Simulation summary

Calculations on TaVRh2 (P4/mmm) with r2SCAN yield a mean combined spin moment of each V atom and the polarization it induces of 1.88 Bohr magnetons.
With r2SCAN+rVV10, we obtain for K2 Se1 Te2 U1 (C2/m) a U 6d PDOS at EF (states/eV/U atom) of 0.052, a U 5f PDOS at EF (states/eV/U atom) of 0.79, a Te 5s PDOS at EF (states/eV/Te atom) of 0.003, a Te 5p PDOS at EF (states/eV/Te atom) of 0.053 and a Se 4p PDOS at EF (states/eV/Se atom) of 0.026.
With r2SCAN, we obtain for Cu1 Nb1 Se2 (P63mc) a L* of 70, an a* (CIELAB colour) of 5, a yellowness (b*) of 2 and a metric chroma C*ab of 5.
With r2SCAN+rVV10, we obtain for C9H8N2O2S (P21) an electron effective mass in a direction tilted 3 degrees from the perpendicular to the ab plane of 1.9 mₑ, an electron effective mass me* along the b direction of 3.8 mₑ and an electron effective mass at 3° from the a axis of 10 mₑ.